First-principles data

Compound & Symmetry & System & Functional & Volume [Å3/atom] \\
\hline
Sn4S3Te & Amm2 & +0.8% biaxial strain in the (100) plane & AM05 & 26.5 \\